Computed values

With r2SCAN, we obtain for an Ni atom dissolved interstitially in amorphous La<sub>2</sub>Hf<sub>2</sub>O<sub>7</sub> (defect charge +1, energetically preferred site of each cell, arithmetic mean over cells) (remark: a learned potential made the glass) a net atomic charge of Ni from Bader analysis of 0.68 e and a total spin moment of the cell of 1 Bohr magnetons.